We ran DFT (r2SCAN) on Na<sub>2</sub>Ag(CO<sub>3</sub>)<sub>2</sub> (space group P2<sub>1</sub>/c, monoclinic) and found that its c-axis electron effective mass is 3.9 mₑ and its b-axis electron effective mass is 4.5 mₑ.
When Na2ZnRhF7 (space group Imma) is calculated with DFT (r2SCAN), the b-axis electron effective mass is 2.0 mₑ, the effective electron mass in the a direction is 2.0 mₑ and the c-axis electron effective mass is 14 mₑ.
We ran DFT (r2SCAN) on NaCmTiO4 (space group P4/nmm) and found that its ab-plane effective electron mass is 0.62 mₑ.
When RbLi2AcSb2 (space group P-3m1) is calculated with r2SCAN+rVV10, the ab-plane effective electron mass is 0.47 mₑ and the c-axis electron effective mass is 16 mₑ.
We ran DFT (r2SCAN) on ZnTi(BO<sub>3</sub>)<sub>2</sub> (space group P2<sub>1</sub>/c, monoclinic) and found that its m<sub>e</sub>* at 3° from c is 6.1 mₑ, its b-axis electron effective mass is 9.5 mₑ and its m<sub>e</sub>* at 3° from the (100) plane normal is 19 mₑ.
When LiBaBi intermetallic (space group P6<sub>3</sub>/mmc, hexagonal) is calculated with r2SCAN+rVV10, the ab-plane effective electron mass is 0.30 mₑ and the c-axis electron effective mass is 0.82 mₑ.
We ran DFT (r2SCAN) on Ca<sub>2</sub>PtH<sub>4</sub> (calcium platinum hydride) (space group Pmmn, orthorhombic) and found that its effective electron mass in the a direction is 0.54 mₑ, its b-axis electron effective mass is 0.56 mₑ and its c-axis electron effective mass is 1.1 mₑ.
When RbNa<sub>2</sub>TaSe<sub>4</sub> (rubidium sodium tantalum selenide) (space group I-42m, tetragonal) is calculated with r2SCAN+rVV10, the ab-plane effective electron mass is 1.4 mₑ and the c-axis electron effective mass is 0.91 mₑ.
When Cs<sub>2</sub>TeS<sub>2</sub> (space group Cmc2<sub>1</sub>, orthorhombic) is calculated with r2SCAN+rVV10, the effective electron mass in the a direction is 0.35 mₑ, the c-axis electron effective mass is 0.54 mₑ and the b-axis electron effective mass is 10 mₑ.
We ran DFT (r2SCAN) on Ag<sub>2</sub>OF<sub>2</sub> (space group C2/m, monoclinic) and found that its electron effective mass m<sub>e</sub>* at 7° from a is 2.3 mₑ, its b-axis electron effective mass is 2.5 mₑ and its m<sub>e</sub>* at 7° from the ab-plane normal is 6.2 mₑ.
We ran DFT (r2SCAN) on TlSr<sub>2</sub>YCu<sub>2</sub>O<sub>7</sub> (space group Pmm2, orthorhombic) and found that its effective electron mass in the a direction is 0.70 mₑ, its c-axis electron effective mass is 0.74 mₑ and its b-axis electron effective mass is 47 mₑ.
When C12H17BO4S (space group P-1) is calculated with r2SCAN+rVV10, the m<sub>e</sub>* at 6° from the (100) plane normal is 18 mₑ and the m<sub>e</sub>* at 2° from c is 27 mₑ.
We ran DFT (r2SCAN) on AgTeO<sub>4</sub> (space group Pca2<sub>1</sub>, orthorhombic) and found that its effective electron mass in the a direction is 1.8 mₑ, its b-axis electron effective mass is 2.3 mₑ and its c-axis electron effective mass is 3.8 mₑ.
When Ba3Sr3As4P2 (space group P-62m) is calculated with r2SCAN+rVV10, the ab-plane effective electron mass is 1.2 mₑ and the c-axis electron effective mass is 0.13 mₑ.
When C10H8N2Se (space group P-1) is calculated with r2SCAN+rVV10, the m<sub>e</sub>* at 2° from the ab-plane normal is 1.5 mₑ, the electron effective mass m<sub>e</sub>* at 16° from a is 2.6 mₑ and the effective electron mass at 14° to the [110] direction is 7.6 mₑ.
When CmP<sub>3</sub>O<sub>9</sub>·3H<sub>2</sub>O (space group P-6, hexagonal) is calculated with DFT (r2SCAN), the c-axis electron effective mass is 43 mₑ.